First-principles data

Cu₆Zn₂Au₃ (C2/m) / r2SCAN / ΔEf -0.1 eV atom⁻¹